Calculated properties

Si, N–S complex (N_i–S_Si), charge 0, spin 1/2, about Cs symmetry, nucleus: Si with 1 S at 2.30 Å and 3 Si at 2.34 to 2.35 Å, 3.9 Å from the atom with the most spin by DFT-HSE06 (remark: the cell is far too small for this state; the isotropic part lacks core polarization) -> isotropic HFCC of ²⁹Si -21.1 MHz, ²⁹Si anisotropic hyperfine parameter b (with A∥ = a + 2b) -6.75 MHz
4H-SiC, pair made of a vanadium atom occupying a Si lattice site and antisite C on the Si sublattice, 4H polytype, charge -1, spin 1, on the quasi-cubic site of Si and the quasi-cubic site of Si, about C1 symmetry, nucleus: Si with 4 C at 1.85 to 1.91 Å, 3.17 Å from the atom with the most spin by r2SCAN on HSE06 geometries (remark: the isotropic part lacks core polarization) -> isotropic HFCC of ²⁹Si -17.1 MHz, ²⁹Si anisotropic hyperfine parameter b (with A∥ = a + 2b) -0.80 MHz
HfSiO4 (I41/amd), vanadium (V, which isn't a vacancy) on Hf's site, charge -2, spin 3/2, about C2v symmetry, nucleus: Si with 4 O at 1.60 to 1.64 Å, 3.73 Å from the atom with the most spin, mean of 2 alike by PBEsol on HSE06 geometries (remark: the isotropic part lacks core polarization) -> isotropic HFCC of ²⁹Si -7.42 MHz, ²⁹Si anisotropic hyperfine parameter b (with A∥ = a + 2b) -0.48 MHz
beta-Si3N4 (P63/m), Si on N's site next to Si on N's site, charge -1, spin 1/2, on the N site with 3 Si at a mean 1.73 Å and the N site with 3 Si at a mean 1.73 Å, about C1 symmetry, nucleus: Si with 4 N at 1.70 to 1.77 Å, 2.99 Å from the atom with the most spin by PBEsol on HSE06 geometries (remark: this charge is never the stable one; the isotropic part lacks core polarization) -> isotropic HFCC of ²⁹Si -54.3 MHz, ²⁹Si anisotropic hyperfine parameter b (with A∥ = a + 2b) -2.72 MHz
zinc-blende SiGe (F-43m), Cr on Si's site, an ordered alloy, charge -1, spin 3/2, about C3v symmetry, nucleus: Si with 4 Ge at 2.40 Å, 7.85 Å from the atom with the most spin, mean of 6 alike by DFT-HSE06 (remark: may be spin-contaminated; the isotropic part lacks core polarization) -> isotropic HFCC of ²⁹Si 1.79 MHz, ²⁹Si anisotropic hyperfine parameter b (with A∥ = a + 2b) 0.37 MHz